First-principles data

When fluorite-type radium fluoride is calculated with HSE06 hybrid DFT, the calculated minimum direct band gap is 8.08 eV and the calculated band gap with SOC is 7.60 eV.
When olivine-type LiCdAsO4(201) surface is calculated with r2SCAN+rVV10 (remark: about 0.5 eV less on a face of like energy), the ionization energy (IE) calculated with a semilocal XC functional is 7.02 eV and the electron affinity (semilocal DFT) is 3.94 eV.
When Ge2As2Se5(0001) surface in P-3m1, no. 164 is calculated with r2SCAN+rVV10, the ionisation energy is 5.2 eV.
When CaZr63 in Im-3m is calculated with r2SCAN meta-GGA, the mass density is 6.43 g/cm³, the energy relative to competing phases is 110 meV/atom, the cohesive energy per atom is 5.52 eV/atom and the total DOS at the Fermi energy is 1.43 per eV per atom.
We ran r2SCAN meta-GGA on Ni5Pt2 in C2/m, no. 12 and found that its maximum on-site magnetic moment is 0.89 μ_B, its spontaneous magnetization is 0.65 T, its absolute spin polarisation at the Fermi level is 75 % and its energy of the lowest non-ferromagnetic order relative to the ferromagnetic state is 60 meV per magnetic atom.
When TiV7 in R-3m, no. 166 is calculated with GGA-PBEsol, the volume per atom is 13 Å³/atom.
When α-CsSO2F in Pnma is calculated with r2SCAN+rVV10, the electron effective mass is 4.59 m_0.
We ran r2SCAN meta-GGA on ordered CdTe0.25Se0.75 in Pmm2, no. 25 and found that its calculated band gap is 0.8 eV.
When a single molybdenum impurity atom in HfZr2N3 in P-3m1, no. 164 is calculated with GGA-PBEsol, the solution energy of Mo on the Hf site is 0.17 eV, the ΔH_sol(Mo on Hf site) at saturation is 0.48 eV and the Mo_Hf defect relaxation volume ΔV_rel is -3.0 Å3.
When Zr8C2O(100) surface in C2/m, no. 12 is calculated with r2SCAN meta-GGA, the surface energy is 1.9 J/m^2.
When Nb2IrAl3 in P6_3/mmc, no. 194 is calculated with r2SCAN meta-GGA, the calculated band gap is 0.0 eV.
When Cu3NbSe2S2 in Cmm2, no. 35 is calculated with r2SCAN meta-GGA, the formation energy from the elements is -0.7 eV/atom.
We ran r2SCAN meta-GGA on Pd3Pb2P in Cmc2_1, no. 36 and found that its bulk elastic modulus is 100 GPa.
When hafnium diselenide (HfSe2) in P-3m1, no. 164 is calculated with DD-RSH-CAM with spin-orbit coupling, the calculated lowest direct band-to-band transition energy minus band gap in DD-RSH-CAM is 1.18 eV.
When SbSiTe3 in R-3, no. 148 is calculated with r2SCAN+rVV10, the mass density is 5.43 g/cm³, the energy relative to competing phases is -24 meV/atom and the cohesive energy per atom is 3.14 eV/atom.
When CaZn2F6 in Pnma, no. 62 is calculated with r2SCAN meta-GGA, the volume per atom is 12 Å³/atom.